ωB97M-V//r2SCAN+rVV10 with a CCSD(T) cluster correction run on OH-terminated amorphous SiO2 (4.1 OH/nm²), reaction O-H* + O-Sb(NMe2)2* → (O)2Sb(NMe2)* + HNMe2 (later ligand exchange; following O-H* + Sb(NMe2)3 → O-Sb(NMe2)2* + HNMe2; the grafted Sb is bonded to one O of the surface), 1.45 nm² cell (remark: r2SCAN+rVV10 missed its lab check on barriers; may be largely strain; one patch of a glass that a learned potential made) finished: activation barrier = 0.29 eV, reverse barrier (from the adsorbed products) = 0.27 eV, overall barrier (largest rise from any state to a later one, desorption included) = 0.91 eV